| compound | system | functional | remark | result |
|---|---|---|---|---|
| reaction Rh(CH2CHCHCH2)(Cp)* + O* → Rh(cyclo[CCHCHCHCH])(CH2CHCHCH2)* + OH* on Rh(100) | - | rev-vdW-DF2 | this method puts whole depositions too far uphill; an adsorbate's ring lies on the surface, and has nearly left its metal | surface reaction energy ΔE, each adsorbate in its own cell -0.68 eV |
| SiH2CH3_ad → CH3_ad + SiH2_ad on NiSi(010) (Ni/Si-term., b < a < c) | - | rev-vdW-DF2 | not checked against measurements; a bond is so stretched that an adsorbate may be little more than its pieces | surface reaction energy ΔE, each adsorbate in its own cell -0.46 eV |
| the reaction cyclo[C(CH)CHCHCHCH]* → CHCHCHCHCCH* on Ir(100) | - | r2SCAN+rVV10//rev-vdW-DF2 | not checked against measurements | surface reaction energy ΔE, each adsorbate in its own cell -0.49 eV |
| a-SiO2 (4.1 OH/nm²) | reaction O-H* + O-Pd(acac)* → (O)2Pd* + Hacac (later ligand exchange; following O-H* + Pd(acac)2 → O-Pd(acac)* + Hacac; the grafted Pd is bonded to one O and one OH of the surface), slab area 1.45 nm² per cell | RPBE//r2SCAN+rVV10 | not checked against measurements; may be largely strain; one patch of a glass that a learned potential made; the initial surface has a lower form | E(separated products) − E(initial state) 2.20 eV; reaction energy with the products still adsorbed 1.02 eV |
| scission of surface-bound Mo(CH2CHCH2)(CO)2 into surface-bound Mo(CO)2 and CH2CHCH2 on Mo(111) | - | RPBE//rev-vdW-DF2 | this method puts whole depositions too far uphill | surface reaction energy ΔE, each adsorbate in its own cell 0.29 eV |
| reaction Al(N(CH3)2)(hfac)* → Al(N(CH3)2)* + hfac* on Al/Cu-terminated η2-CuAl(001) (axes b < c < a) | hfac: hexafluoroacetylacetonate | RPBE//rev-vdW-DF2 | this method puts whole depositions too far uphill | surface reaction energy ΔE, each adsorbate in its own cell 0.58 eV |
| otherwise hydrogen-terminated Si(110) surface | reaction SnCl4(g) → SnCl3* + Cl* (dissociative adsorption) at two top atoms that face each other across a trough (bare Si and bare Si), periodic surface cell, 1.25 nm² | RPBE//r2SCAN+rVV10 | not checked against measurements | E_rxn (product vs. separated reactants) -2.04 eV |
| Si3H8* scission to SiH3SiHSiH3* + H* over Ni-terminated δ-phase Ni2Si (100) (lattice axes b < a < c) carrying 2.9 preadsorbed PF3 per nm² | cell cross-section 1.05 nm^2 | rev-vdW-DF2 | not checked against measurements; the layer rearranges into a higher form than its reference, and a lower one may exist; an adsorbate has partly split; it may split as it lands | surface reaction energy ΔE, each adsorbate in its own cell -0.39 eV |
| a-InGaZnO4 with 6.9 OH/nm² | reaction O-WCl4* + H2O → O-WCl3(OH)* + HCl (co-reactant's ligand exchange; following O-H* + WCl5 → O-WCl4* + HCl; the grafted W is bonded to one O and one OH of the surface), periodic surface cell, 1.16 nm² | HSE06-D3(BJ)//r2SCAN+rVV10 | not checked against measurements; charge probably enters the slab's conduction band, so it's sensitive to the k-mesh and method; its electronic state is in doubt; one patch of a glass that a learned potential made; other bonds change too; the reference surface relaxed to a lower form; the starting fragment isn't quite the equation's | energy change on going from the separated reactants to the separated products 0.84 eV |
| reaction Si2H6* → 2 SiH3* on Si-terminated IrSi(011) (axes b < a < c) precovered with 5.1 F per nm² | cell cross-section 1.57 nm^2 | RPBE//rev-vdW-DF2 | not checked against measurements; an adsorbed state may be short-lived; it may split as it lands | surface reaction energy ΔE, each adsorbate in its own cell -2.24 eV |
| the reaction Ni(CH3N(CH2)CH2CH(CH3)O)(dmap)* → Ni(dmap)* + CH3N(CH2)CH2CH(CH3)O* on Ni(111) | dmap: 1-dimethylamino-2-propoxide | rev-vdW-DF2 | this method puts whole depositions too far uphill | surface reaction energy ΔE, each adsorbate in its own cell -0.05 eV |
| SiH2Cl2(ads) → SiH2Cl(ads) + Cl(ads) on Si-terminated PtSi(011), axes b < a < c, at an F precoverage of 5.1 nm⁻² | cell cross-section 1.58 nm^2 | rev-vdW-DF2 | not checked against measurements; the surface itself rearranges; the layer rearranges into a higher form than its reference, and a lower one may exist | surface reaction energy ΔE, each adsorbate in its own cell 0.93 eV |
| hydroxylated anatase TiO2(001), with 4.7 terminal OH per nm² | reaction O-Ti(NMe2)3* + O3 → O-Ti(NMe2)2(NMeCH2-OOOH)* (oxidant's insertion; following O-H* + Ti(NMe2)4 → O-Ti(NMe2)3* + HNMe2; the grafted Ti is bonded to one O of the surface), 1.28 nm² cell | RPBE//r2SCAN+rVV10 | not checked against measurements; the starting surface has a lower form | E_rxn (product vs. separated reactants) -1.14 eV |
| the reaction AlH(CH3)F* → Al(CH3)F* + H* on Al/Ru-terminated RuAl(110) | - | optB88-vdW//rev-vdW-DF2 | this method puts whole depositions too far uphill | surface reaction energy ΔE, each adsorbate in its own cell 0.19 eV |
| the reaction EtCpH* → (EtCp)* + H* on Al-terminated Ni2Al3(10-11) | EtCpH: 1-ethylcyclopentadiene | r2SCAN+rVV10//rev-vdW-DF2 | not checked against measurements | surface reaction energy ΔE, each adsorbate in its own cell -0.23 eV |
| cyclo[CH(SiCl3)CHCHCHCH](ads) → Cp(ads) + SiCl3(ads) on Si-terminated ZrSi2(021), axes c < a < b | - | r2SCAN+rVV10//rev-vdW-DF2 | not checked against measurements | surface reaction energy ΔE, each adsorbate in its own cell -0.39 eV |
| F-covered Ru(10-10) (4.4 F atoms per nm² on the terrace) | etch step *RuF2 + *F → RuF3(g) (the Ru is an adatom, and takes F from the terrace), 0.92 nm^2 surface supercell | RPBE//r2SCAN+rVV10 | not checked against measurements; its electronic state is in doubt; r2SCAN+rVV10's magnetism here may be an artefact | surface reaction energy before product desorption 0.04 eV |
| reaction Al(N(CH3)2)(dmap)* → Al(dmap)* + N(CH3)2* on Al/Cu-terminated θ-CuAl2(101) | dmap: 1-dimethylamino-2-propoxide | r2SCAN+rVV10//rev-vdW-DF2 | this method puts whole depositions too far uphill | surface reaction energy ΔE, each adsorbate in its own cell -0.12 eV |
| transfer of one hydrogen atom from AlH(CH3)2* to the surface, leaving Al(CH3)2*, on Al/Rh-terminated RhAl(110) with Rh preadsorbed at an areal density of 15.8 nm⁻² | cell cross-section 1.01 nm^2 | RPBE//rev-vdW-DF2 | this method puts whole depositions too far uphill; a bond is so stretched that an adsorbate may be little more than its pieces; a pose with a barely broken bond is lower; an adsorbed state may be short-lived; it may split as it lands | surface reaction energy ΔE, each adsorbate in its own cell 0.13 eV |
| β-Si3N4(0001) with NH2 at 6.0 × 10¹⁴ cm⁻² and NH at 6.0 × 10¹⁴ cm⁻² | reaction N-WF3(NH2)2* + NH3 → N-WF2(NH2)3* + HF (co-reactant's ligand exchange; following N-H* + WF6 → N-WF5* + HF and then N-WF5* + NH3 → N-WF4(NH2)* + HF and then N-WF4(NH2)* + NH3 → N-WF3(NH2)2* + HF; the grafted W is bonded to one N of the surface; one surface proton has also moved), slab area 1.50 nm² per cell | rev-vdW-DF2//r2SCAN+rVV10 | not checked against measurements | final-state energy with the by-product desorbed, referenced to the isolated reactants 1.14 eV; reaction energy ΔE at the best site sampled, with reactants and products at infinite separation 0.97 eV; reaction energy ΔE from non-interacting reactants to adsorbed products, desorption not included -0.22 eV; E_des of the gas-phase product 1.36 eV |
| Ti(CH3)Cl3* + AlCl3* -> Ti(CH3)Cl2* + AlCl4* on Al-terminated Al3Ti (110) | - | r2SCAN+rVV10//rev-vdW-DF2 | this method puts whole depositions too far uphill; may include the slab's own magnetism | surface reaction energy ΔE, each adsorbate in its own cell 0.66 eV |
| amorphous Ta3N5 | reaction Ta-N + NH3 → Ta-NH2 + H-N of one molecule with one Ta-N bond, at one 1.97 Å bond picked for a low transition state, with the attacked Ta bonded to 5 N, and the leaving N to 3 Ta at angles of 100° and 135° to the bond | r2SCAN on r2SCAN+rVV10 geometries | the same calculation in r2SCAN+rVV10 missed its lab check on reaction energies; a learned potential made the glass; other bonds change too; the search is unsure in glasses with a metal; the attacked bond doesn't fully break | ΔE_rxn (vs. free molecule + empty glass, negative = favourable) 0.11 eV |
| transfer of one hydrogen atom from Si3H8* to the surface, leaving SiH3SiH2SiH2*, on Co/Si-terminated CoSi(100) with Si preadsorbed at an areal density of 13.7 nm⁻² | cell cross-section 1.17 nm^2 | optB88-vdW//rev-vdW-DF2 | not checked against measurements | surface reaction energy ΔE, each adsorbate in its own cell -1.06 eV |
| the reaction H2* + Cl* → HCl* + H* on Al-terminated D023-ZrAl3(110) | - | r2SCAN+rVV10//rev-vdW-DF2 | not checked against measurements | surface reaction energy ΔE, each adsorbate in its own cell 1.38 eV |
| the reaction Ni(CH2CHCH2)(Cp)* + H* → Ni(CH2CHCH2)* + CpH* on Al-terminated NiAl(100) | - | optB88-vdW//rev-vdW-DF2 | this method puts whole depositions too far uphill | surface reaction energy ΔE, each adsorbate in its own cell -1.12 eV |
| clean Pt(111) | reaction GaMe3 → GaMe2* + Me* (dissociative adsorption), periodic surface cell, 1.07 nm² | RPBE//r2SCAN+rVV10 | not checked against measurements; its electronic state is in doubt | E_rxn (product vs. separated reactants) -1.00 eV |
| bare Si0.5Ge0.5(001)-2×1 surface, epitaxially strained to silicon (−2.0%) | reaction BH3(g) → BH2* + H* (dissociative adsorption; BH2 goes to the Ge atom and H to the Si atom) at the two atoms of one dimer (bare Si and bare Ge), periodic surface cell, 2.36 nm² | rev-vdW-DF2//r2SCAN+rVV10 | not checked against measurements; one random arrangement of the alloy; other bonds change too | E_rxn (product vs. separated reactants) -1.60 eV |
| CuCl(110) | ligand transfer Cl* + Zn(C2H5)2 → C2H5* + ZnCl(C2H5), which hands C2H5 to a top Cu atom (originally bonded to 3 Cl), 1.60 nm² cell | ωB97M-V//r2SCAN+rVV10 | not checked against measurements; the whole slab distorted, so it may not be the real surface | reaction energy from the separated reactants to the separated products, in the surface's lowest form found 0.22 eV |
| WO3 glass | reaction W-O + H2 → W-H + H-O of one molecule with one W-O bond, at one 1.7 Å bond picked for a low product, with the attacked W bonded to 4 O, and the leaving O to 1 W | r2SCAN on r2SCAN+rVV10 geometries | the same calculation in r2SCAN+rVV10 missed its lab check on reaction energies; a learned potential made the glass; other bonds change too; its cells are open ones, with large voids; the search is unsure in glasses with a metal; reducing the cations instead may be far more favourable; the attacked bond doesn't fully break | ΔE_rxn (vs. free molecule + empty glass, negative = favourable) -0.23 eV |
| a-SiC:H (42 at.% H, Si40C44H60) | reaction Si-Si + H2S → Si-SH + H-Si of one molecule with one Si-Si bond, for cleavage of one typical 2.39 Å bond between the Si under attack (bound to 1 H, 2 C, 1 Si) and the departing Si (bound to 2 C, 2 Si, at 95°, 115° and 130° to that bond) | r2SCAN+rVV10 | this method missed its lab check on reaction energies; the glass is a bond-switching model | ΔE_rxn (vs. free molecule + empty glass, negative = favourable) 1.26 eV |
| Br-covered Ti(0001) (0.8 Br atoms per nm² on the terrace) | etch step *TiBr + *Br → TiBr2(g) (the Ti is an adatom, and takes Br from the terrace), 1.19 nm^2 surface supercell | rev-vdW-DF2//r2SCAN+rVV10 | not checked against measurements; its electronic state is in doubt; other bonds change too; r2SCAN+rVV10's magnetism here may be an artefact | surface reaction energy before product desorption 0.07 eV |
| amorphous SiOCN with 11 at.% H (Si40O40N18C10H14 model) | reaction Si-N + CH3OH → Si-OCH3 + H-N of one molecule with one Si-N bond, one bond of length 1.75 Å, chosen for low product energy, between the attacked Si (bound to 2 O and 2 N) and the departing N (bound to 3 Si, at 125° and 126° to the bond) | rev-vdW-DF2 on r2SCAN+rVV10 geometries | the same calculation in r2SCAN+rVV10 missed its lab check on reaction energies; the glass is a bond-switching model | ΔE_rxn (vs. free molecule + empty glass, negative = favourable) -1.23 eV |